{"formula": "Sr2Pt4NiSi3", "sg": "P-4m2", "case": "tin-on-silicon substitution (Sn_Si) (5-fold site), substituted fraction x = 1/12", "xc": "r2SCAN meta-GGA", "electronic density of states near the Fermi level (within about 0.4 eV) [states/eV per atom]": 0.604}
{"formula": "NpAl3", "sg": "Pm-3m", "case": "calcium-on-neptunium substitution (Ca_Np), substituted fraction x = 1/8", "xc": "DFT (PBEsol)", "remark": "not the ground state", "electronic density of states near the Fermi level (within about 0.4 eV) [states/eV per atom]": 1.486, "spin polarization around the Fermi energy [%]": 63.76, "total magnetization of the cell [μB]": 27.68, "largest local magnetic moment (spin contribution) [μB]": 3.376}
{"formula": "A15 Ta3Au", "case": "palladium-on-tantalum substitution (Pd_Ta), substituted fraction x = 1/24", "xc": "optPBE-vdW", "electronic density of states near the Fermi level (within about 0.4 eV) [states/eV per atom]": 1.008}
{"formula": "BaSn2Ge2", "sg": "I4/mmm", "case": "neutral Ge-on-Sn antisite, 25-atom cell", "xc": "rev-vdW-DF2", "electronic density of states near the Fermi level (within about 0.4 eV) [states/eV per atom]": 0.378}
{"formula": "La3HfBi5", "sg": "P6_3/mcm", "case": "yttrium-on-lanthanum substitution (Y_La), substituted fraction x = 1/12", "xc": "r2SCAN meta-GGA", "electronic density of states near the Fermi level (within about 0.4 eV) [states/eV per atom]": 0.289}
{"formula": "Ba2Pt6GaGe", "sg": "R-3m", "case": "potassium-on-barium substitution (K_Ba), substituted fraction x = 1/6", "xc": "DFT (PBEsol)", "electronic density of states near the Fermi level (within about 0.4 eV) [states/eV per atom]": 0.362}
{"formula": "ZrTiTe4", "sg": "P2/m", "case": "indium-on-zirconium substitution (In_Zr), substituted fraction x = 1/4", "xc": "rVV10", "electronic density of states near the Fermi level (within about 0.4 eV) [states/eV per atom]": 0.493}
{"formula": "Zr4TiIn5", "sg": "P4/mmm", "case": "neutral indium-on-titanium antisite defect (In_Ti), calculated in a cell of 40 atoms", "xc": "DFT (PBEsol)", "electronic density of states near the Fermi level (within about 0.4 eV) [states/eV per atom]": 0.657}
{"formula": "Nb2CuCS2", "sg": "P3m1", "case": "tin-on-niobium substitution (Sn_Nb) (3-fold site), substituted fraction x = 1/8", "xc": "HISS", "electronic density of states near the Fermi level (within about 0.4 eV) [states/eV per atom]": 0.133}
{"formula": "SnSi3C", "sg": "Cm", "case": "neutral tin monovacancy (V_Sn) (4-fold site), calculated in a cell of 30 atoms", "xc": "vdW-DF-cx", "electronic density of states near the Fermi level (within about 0.4 eV) [states/eV per atom]": 0.205}
{"formula": "Ti4ZnAl11", "sg": "P4mm", "case": "vanadium-on-titanium substitution (site 1 of 4), doped with 12.5% vanadium", "xc": "DFT (PBEsol)", "electronic density of states near the Fermi level (within about 0.4 eV) [states/eV per atom]": 0.382}
{"formula": "Y3AgIn5", "sg": "P31m", "case": "neutral yttrium monovacancy (V_Y), calculated in a cell of 27 atoms", "xc": "r2SCAN meta-GGA", "electronic density of states near the Fermi level (within about 0.4 eV) [states/eV per atom]": 0.385}